CsMnH$_3$ (P6$_3$/mmc); r2SCAN with independent particles and HSE06's gap; polarization-dependent absorption edge shift 0.24 eV; high-frequency dielectric constant ε$_∞$ in the independent-particle approximation 3.62; photovoltaic efficiency limit for an absorber thickness of 30 nm 2.3 %; optical absorption coefficient α at 589 nm 0.00 per μm
La$_{16}$Ni$_8$O$_{33}$ (I-4); DFT-r2SCAN; K$_0$ 131 GPa
Zn4TeSe3 (P-43m), start: HSE06; G0W0 from HSE06 with spin-orbit coupling; theoretical bandgap 2.42 eV
Ba$_5$B$_4$O$_{10}$F$_2$ (C2/c); DFT-r2SCAN; ΔE$_f$ -3.16 eV/atom
Pb3CrO6 (Cmc21); DFT-PBEsol; net spin moment 0.00 μB per atom
Ca2RuH6 (Fm-3m); DFT-r2SCAN; mass per unit volume 3.35 g/cm^3; energy above the lowest-energy combination of other phases -265 meV/atom; atomisation energy per atom 3.43 eV/atom; vs measured: density 3.32 g/cm³ (fluorite-type metal lattice)
Ti$_2$Sn$_3$O$_{10}$ (Cmm2); r2SCAN+rVV10; mass per unit volume 5.97 g/cm^3; energy above the lowest-energy combination of other phases 30 meV/atom; atomisation energy per atom 5.74 eV/atom
Ca$_6$Sn$_2$NF (Fm-3m); DFT-r2SCAN; K$_0$ 50 GPa